Calculations on the surface reaction SiCl₄_ad → SiCl₃_ad + Cl_ad on Si-terminated MoSi₂(112) (tetragonal phase) in the presence of 12.1 coadsorbed O per nm² (slab cell with a surface area of 1.24 nm²) with rev-vdW-DF2 (remark: this method missed its lab check on clean surfaces' barriers; the surface itself rearranges; the layer has a lower arrangement that the search missed; may include a further rebuilding of the surface) yield an intrinsic activation energy of the surface step, from the adsorbed reactant of 1.37 eV.

Calculations on the reaction O-Hf(NEtMe)3* + H2O → O-Hf(NEtMe)2(OH)* + HNEtMe (co-reactant's ligand exchange; following O-H* + Hf(NEtMe)4 → O-Hf(NEtMe)3* + HNEtMe; the grafted Hf is bonded to one O and one OH of the surface) on low-cristobalite SiO₂(101) with 4.9 single silanol groups per square nanometre (in-plane supercell area 1.63 nm²) with HSE06-D3(BJ)//r2SCAN+rVV10 (remark: not checked against measurements) yield an adsorption energy before reaction (negative if bound) of -0.70 eV and an energy of the separated products relative to the separated reactants of -0.59 eV.